Computed values

## SiOCH, modeled as methylated amorphous SiO2 with 2.8 Si-CH3 and 1.4 OH per nm², reaction Hhfac → hfac* + H* (by O-H scission, opening one of the surface's Si-O bonds; Hhfac = hexafluoroacetylacetone (enol)), 1.45 nm² supercell, gas pressure 10 Pa
transition-state theory on optB88-vdW//r²SCAN+rVV10 results
remark: r2SCAN+rVV10 missed its lab check on sticking probabilities; one patch of a glass that a learned potential made; the slab may have a lower form; with estimated vibrations
log10 of the rate constant of the reaction from the adsorbed state in s⁻¹ (250 °C): -3.7

## Si (Fd-3m, #227), cleavage along a (111) plane doped with Te at Si sites, 1.95 Te atoms/nm² (1 per 4 primitive surface cells), charge-neutral supercell, cleaved between atomic layers 2.36 Å apart
r2SCAN meta-GGA results
largest atomic magnetic moment (at a rigid opening of 0.65 Å): 0.14 μB
largest atomic magnetic moment (at a rigid opening of 0.9 Å): 0.19 μB
largest atomic magnetic moment (at a rigid opening of 1.4 Å): 0.23 μB
largest atomic magnetic moment (at a rigid opening of 2.2 Å): 0.25 μB
largest atomic magnetic moment (rigidly separated, far apart): 0.26 μB

## bare NiAl(110), O atom (bonded to C and Al, and to Al of the surface) of intact adsorbed AlMe2(OiPr), coverage 1.08 per nm²
r²SCAN+rVV10 results
bond length O-C: 1.46 Å
bond length O-Al: 1.86 Å
bond length O-Al (to the surface): 1.84 Å
height above the adsorbate-free surface's top heavy atom: 2.1 Å

## gaseous NHtBu⁺, singlet, rearranged, cation of: tert-butylaminyl radical
ωB97X-D3(BJ) results
shortest C-H distance: 1.096 Å
shortest C-C distance: 1.491 Å
shortest C-N distance: 1.292 Å
shortest N-H distance: 1.015 Å

## the reactant complex of the gas-phase protolysis AlH(CH3)2 + N2H4 → AlH(NH2NH)(CH3) + CH4, singlet
ωB97X-D3(BJ) results
Al-C distance (bond that the reaction breaks): 1.98 Å
Al-C Mayer bond order (bond that the reaction breaks): 1.03
H-N distance (bond that the reaction breaks): 1.02 Å
H-N Mayer bond order (bond that the reaction breaks): 0.95
Al-N distance (bond that the reaction forms): 2.08 Å
Al-N Mayer bond order (bond that the reaction forms): 0.49

## tetragonal Hf0.5Zr0.5O2 (P42/nmc), epitaxially strained to the (001) plane of the polar phase at -3% biaxial strain, in its own lowest-energy orientation, single Hf16Zr16O64 SQS
GGA-PBEsol results
remark: the same calculation in r2SCAN+rVV10 missed its lab check
energy relative to the polar Pca21 film: 14.4 meV per formula unit

## monoclinic HfO2 (P21/c, #14), point defect Fe_i, charge +2, spin 2, about Ci symmetry, nucleus: Hf with 7 O at 2.04 to 2.24 Å and 1 Fe at 2.54 Å, 2.54 Å from the atom with the most spin, mean of 2 alike
DD-PBE0 on HSE06 geometries results
net spin on the atom (in its Voronoi cell): -0.022 electrons

## otherwise clean Si(001)-2×1, reaction BH2* → BH* + H* (decomposition of an adsorbed fragment; the group's H moves to a surface Si atom that is three or more bonds from its site, and its B atom bonds to a surface Ge atom that is bonded to its site) at the two atoms of one dimer (Ge-BH2 and Ge-H), 2.36 nm² cell
rev-vdW-DF2//r²SCAN+rVV10 results
remark: not checked against measurements; a state with two lone dangling bonds may have a lower, spin-polarized form; the surface rearranged as it relaxed
reaction energy: 0.43 eV

## HfZrO4 (P-1, #2), point defect Na_Hf, ordered alloy, chemical potentials referenced to the elemental phases
rev-vdW-DF2 with HSE06 band edges results
remark: not checked against measurements
formation energy with Fermi level in mid gap: 7.34 eV
most stable charge with Fermi level in mid gap: -3 e

## SiH2(NEt2)2 adsorbed on bare W(110), coverage 0.67 per nm², intact
rev-vdW-DF2 results
remark: at best metastable, as a reacted form is lower in r2SCAN+rVV10
shortest bond from adsorbate Si to surface W: 2.54 Å

## an NbOI2-type monolayer of NbOCl2, at +1% biaxial strain, uniform polarization reversal at fixed lattice
r2SCAN meta-GGA results
remark: not checked against measurements
switching barrier: 59.52 meV per 8-atom cell

## gaseous Mo(C2H4)(CO)2, name: dicarbonyl(ethylene)molybdenum
binary-encounter-Bethe (BEB) theory on Hartree-Fock orbitals with an ωB97M-V threshold results
remark: not checked against measurements; Hartree-Fock's electronic state may differ from DFT's
electron-impact ionization rate coefficient (Maxwellian electrons, kT = 2 eV): 1.2e-15 m³/s
electron-impact ionization rate coefficient (Maxwellian electrons, kT = 3 eV): 6.2e-15 m³/s
electron-impact ionization rate coefficient (Maxwellian electrons, kT = 5 eV): 3e-14 m³/s
electron-impact ionization rate coefficient (Maxwellian electrons, kT = 10 eV): 1.3e-13 m³/s

## the gas-phase dissociation Ir(PF3) → Ir + PF3
ωB97M-V//ωB97X-D3(BJ) results
remark: not checked against measurements; includes a large, rough spin-orbit shift
bond dissociation energy at 0 K: 2.41 eV

## C15 TaV2, r2SCAN-optimized geometry
LAK + Boltzmann transport with a constant mean free path results
remark: the same calculation in r2SCAN missed its lab check
apparent carrier density from the size of the mean Hall coefficient at 295 K: 2.13 ×10²² cm⁻³
Hall mobility at 295 K per nm of mean free path: 2.68 cm²/(V s)

## Cl on O's site in amorphous In-Ga oxide (In:Ga = 1:5), at an O site originally bonded to Ga at 1.87 Å, Ga at 1.89 Å, In at 2.13 Å
r2SCAN meta-GGA results
remark: a learned potential made the glass; not checked against measurements; one site in one model; includes a lasting rearrangement of the glass
reaction energy of filling the O vacancy (negative if favourable) (from ½Cl2, charge 0 when empty and +1 when filled, Fermi level at the conduction band minimum): -2.32 eV

## gas-phase negative ion formation via e⁻ + CH4 → CH3⁻ + H
ωB97M-V//ωB97X-D3(BJ) results
remark: not checked against measurements
thermochemical threshold energy at 0 K: 4.40 eV

## clean (110) facet of Mo, reaction [C2H5O]* + HfCl4 → Cl* + [C2H5O]HfCl3 at a full inhibitor layer of ethanol (bound by EtOH → C2H5O* + ½ H2; 5.9 per nm²), 1.54 nm² supercell, gas pressure 10 Pa
transition-state theory on r²SCAN+rVV10 results
remark: not checked against measurements; from a constrained structure, not a true saddle; the top may be a constrained point on the way into the layer; with estimated vibrations
Arrhenius activation energy of the reaction from the adsorbed state (250 °C): 0.82 eV
log10 of the prefactor of the reaction from the adsorbed state in s⁻¹ (250 °C): 12.5
log10 of the rate constant of the reaction from the adsorbed state in s⁻¹ (250 °C): 4.5
log10 of the reverse rate constant in s⁻¹ (250 °C): -4.0
log10 of the reaction probability per collision (250 °C): -9.1

## dissociation of CH2I2 into CHI2 and H in the gas phase
ωB97M-V//ωB97X-D3(BJ) results
remark: not checked against measurements
bond dissociation energy at 0 K: 4.10 eV

## GdScO3 with the perovskite structure, pseudomorphic (001) layer, equibiaxial strain -3%, crystal symmetry P21/m
GGA-PBEsol results
remark: not checked against measurements
lowest zone-center optical phonon (20-atom cell, no LO-TO splitting): 71 cm-1
highest zone-center optical phonon (20-atom cell, no LO-TO splitting): 697 cm-1

## 3C-SiC crystal (F-43m) with 1.8×10²¹ aluminum atoms per cubic centimeter incorporated on 3.7% of its silicon sites, periodic charge-neutral doping, pristine r2SCAN lattice constants, SOC not included
TASK on r²SCAN geometries results
remark: not checked against measurements
shift on doping of the lowest level into which the valence band edge splits: -0.474 eV
spectral weight of the lowest level into which the valence band edge splits: 11 %
shift on doping of the second-lowest level into which the valence band edge splits: 0.129 eV
spectral weight of the second-lowest level into which the valence band edge splits: 88 %

## BaSn (Cmcm, #63), r2SCAN-optimized geometry with lattice parameters c < a < b
HSE06 + Boltzmann transport with a constant relaxation time results
remark: the same calculation in r2SCAN missed its lab check on Hall coefficients for a constant mean free path; the mean Hall coefficient's sign depends on the scattering that is assumed; so anisotropic that a polycrystal's value can lie far from the mean
ordinary weak-field Hall coefficient at 295 K (negative if electron-like) (field along a): 11.7 ×10⁻¹⁰ m³/C
ordinary weak-field Hall coefficient at 295 K (negative if electron-like) (field along b): 89.1 ×10⁻¹⁰ m³/C
ordinary weak-field Hall coefficient at 295 K (negative if electron-like) (field along c): -10.7 ×10⁻¹⁰ m³/C
ordinary weak-field Hall coefficient at 295 K (negative if electron-like) (averaged over directions): 30.1 ×10⁻¹⁰ m³/C

## Zr (P63/mmc, #194), Ag diffusing interstitially
PBEsol on r²SCAN geometries results
remark: not checked against measurements; activation energies built on it missed their lab check
migration barrier (along [001]): 0.25 eV
migration barrier (in all three dimensions): 0.26 eV

## TiN(001)/m-HfO2(010)/TiN(001) stack with an interstitial O, 2.1 Å from the terminating plane of the electrode at interface 2, density per area 9.4×10¹³ cm⁻²
GGA-PBEsol results
remark: one site in one model; the defect moves or rebonds away from this site; includes another atom's leaving its site; not checked against measurements
formation energy at the electrode's Fermi level (against O2 molecules): -5.69 eV

## the gas-phase reaction Mg(iBu)2 → Mg(iBu) + iBu
ωB97M-V//PBE0-D3(BJ) results
remark: not checked against measurements
bond dissociation enthalpy at 298 K: 254.9 kJ/mol
Gibbs energy of reaction at 298 K and 1 bar: 199 kJ/mol
Gibbs energy of reaction at 500 K and 1 bar: 157 kJ/mol
Gibbs energy of reaction at 700 K and 1 bar: 115 kJ/mol

## InGaZnO4 quenched into the amorphous state at 3 K ps⁻¹, O atom (bonded to 2 In and 1 Zn; 3.63 Å from the defect) at an O vacancy (charge +2; the missing O was bonded to 1 Ga and 2 Zn; nearest metals Ga at 2.0 Å, Zn at 2.1 Å, Zn at 2.7 Å, Ga at 3.1 Å and Ga at 3.1 Å)
LAK on r²SCAN geometries results
remark: such values missed their lab check; a learned potential made the glass; the structure isn't a minimum in HSE06; includes a lasting rearrangement of the glass
quadrupole coupling C_Q of ¹⁷O: 4.48 MHz

## the reaction cyclo[C(CHCH3)CHCHCHCHCH]* → cyclo[C(CHCH2)CHCHCHCHCH]* + H* on Ru(0001)
harmonic transition-state theory on RPBE//rev-vdW-DF2 results
log10 of the forward rate constant in s⁻¹ (200 °C): 5.8
log10 of the forward rate constant in s⁻¹ (300 °C): 7.1
log10 of the forward rate constant in s⁻¹ (400 °C): 8.0
log10 of the backward rate constant in s⁻¹ (300 °C, per site at unit coverages): 5.3

## oxygen vacancy in amorphous In–Ga–Zn–O (In:Ga:Zn = 10:1:1), E_F at CBM, ½O2 as reference state, 177-atom structure no. 3
HSE06 hybrid DFT results
remark: a learned potential made the glass; not checked against measurements
formation energy at the most stable site (charge 0): 2.28 eV

## amorphous In-Ga-Zn oxide (In:Ga:Zn = 2:1:1), Ga atom (with a share of the trapped electrons; neighbours O at 1.88, 1.92 and 1.98 Å; nearest metal In at 2.69 Å; 1.51 Å from the defect) at an O vacancy (charge 0; the missing O was bonded to 1 In, 1 Ga and 1 Zn; nearest metals Ga at 1.5 Å, In at 1.9 Å, Zn at 2.5 Å, Ga at 3.4 Å and Zn at 3.5 Å)
r²SCAN ΔSCF results
remark: not checked against measurements; a learned potential made the glass
core-level Ga 2p binding-energy shift (relative to its element's mean in the defect-free film): -0.41 eV

## amorphous In-Ga oxide (In:Ga = 1:1), O atom (of a hydroxyl; neighbours Ga at 2.06 Å (which has 5 O), In at 2.25 Å (5 O); H at 0.980 Å; 0.98 Å from the defect) at interstitial H (charge -1; as a hydroxyl; nearest metals Ga at 2.5 Å, In at 2.6 Å, Ga at 2.8 Å, In at 3.2 Å and In at 3.3 Å)
r²SCAN ΔSCF results
remark: a learned potential made the glass; metals trap two of the electrons, and in HSE06 such forms are almost never as stable as charge +1; without the cell's charged background, about 0.2 eV higher per unit of positive charge
core-level O 1s binding-energy shift (relative to its element's mean in the defect-free film): 0.38 eV

## reaction SiI* + H* → HI* + Si* on Si-terminated TiSi(210) (axes b < c < a)
rev-vdW-DF2 results
remark: the saddle is only one stage's, and another may be higher; DFT didn't follow the whole path
Si-I distance in the transition state (breaking bond): 2.91 Å
I-H distance in the transition state (forming bond): 1.82 Å
magnitude of the transition state's imaginary frequency (rigid slab): 429 cm-1
net Bader charge on the adsorbate in the transition state: -0.47 e
zero-point correction to the forward barrier: -0.07 eV

## Hf0.5Zr0.5O2:Al (Pca2₁, 6.25% cation-site substitution, 1.56% of O sites vacant for charge balance), epitaxially strained to the (111) plane of the polar phase at +2% biaxial strain, in its own lowest-energy orientation, single Hf15Zr15Al2O63 SQS
HSE06 on r²SCAN+rVV10 geometries results
remark: not checked against measurements
highest filled level relative to the polar Pca21 film's (aligned at the anions): 0.00 eV
lowest empty level relative to the polar Pca21 film's (aligned at the anions): 0.00 eV

## aqueous cleavage of the Ti-N bond of Ti(OOH)(OH)2-NHTi(OH)3 (a cluster model of titanium nitride in peroxide) by HCl, with 3 extra waters treated explicitly, 1 mol L⁻¹ preassembled etchant, metal first coordinates the incoming group
r²SCAN-D4/SMD//B3LYP-D4 results
remark: this method missed its lab check; the change with temperature is unreliable; the metal has fewer neighbors than in many solids, so may react far more easily than its film; the metal may hold too few waters; ωB97M-V's barriers on metals are below measured ones; forms with a further bridge, which can be much lower, were left out
log10 of the Eyring rate per bond in s⁻¹ (80 °C, 1 mol/L of preassociated etchant): 7.2